Computed values

At the DFT-r2SCAN level, WO3 (P-421m) (+1.5% biaxial strain in the (110) plane) (remark: doubtful) shows a m_h* (harmonic average over directions) of 1.648 m₀.